Sb on the Sn site in trigonal Nb6FeSn2 in P31m, trigonal (1 in 6) was studied in r2SCAN+SOC, where its N(E) within ~0.4 eV of EF equals 0.691 states/eV per atom.

Within HSE06, Mn on the Zr site in beta-ZrSi (1 in 12) is found to have a N(E) within ~0.4 eV of EF of 0.271 states/eV per atom, a spin polarisation of the electronic states near the Fermi level of 3.38 %, a total spin moment ms of the cell of 3.643 μ_B and a maximum spin magnetic moment on a single atom of 4.173 μ_B.

Within MS1, a neutral Al-on-Mo antisite defect (14-fold site) in rhombohedral TiNb2Mo4Al in R-3m, rhombohedral (32-atom cell) is found to have a N(E) within ~0.4 eV of EF of 0.950 states/eV per atom.

Within HSE12s+SOC, monoclinic Pt2Mg3 in C2/m, monoclinic is found to have a N(E) within ~0.4 eV of EF of 0.327 states/eV per atom.

Within HSE06, Ti on the Zr site in orthorhombic ZrIrGa2 in Cmcm, orthorhombic (1 in 8) is found to have a N(E) within ~0.4 eV of EF of 0.348 states/eV per atom.

Within optPBE-vdW, tetragonal Sr2PtPd3Al4 in P-4m2, tetragonal is found to have a N(E) within ~0.4 eV of EF of 0.497 states/eV per atom.

A neutral Rh vacancy in Hf2RhAu3 in P4mm (24-atom cell) was studied in r2SCAN, where its N(E) within ~0.4 eV of EF equals 0.383 states/eV per atom.

Within PBEsol, a neutral Ag-on-Ni antisite (site 1 of 3) in La2Ni4AgP3 in P-4m2 (30-atom cell) is found to have a N(E) within ~0.4 eV of EF of 0.514 states/eV per atom.

Within HSE12s, Y8C4Bi in C2/m is found to have a N(E) within ~0.4 eV of EF of 0.610 states/eV per atom.

Y on the Ti site (8-fold site) in hexagonal Ti5Si3 in P63/mcm, hexagonal (1 in 20) was studied in r2SCAN, where its N(E) within ~0.4 eV of EF equals 0.671 states/eV per atom.

Within r2SCAN+D3(BJ), In on the Ta site in rhombohedral TaS2 in R-3m, rhombohedral (14.3% In) (remark: doubtful: the cells may differ in a second way, such as a distortion that only some of them made, so their differences needn't come from the stated change) is found to have a N(E) within ~0.4 eV of EF of 0.319 states/eV per atom.

Neutral N at an interstitial site in tetragonal CaLa2CSn in P4/mmm, tetragonal (30-atom cell) was studied in r2SCAN, where its N(E) within ~0.4 eV of EF equals 0.326 states/eV per atom.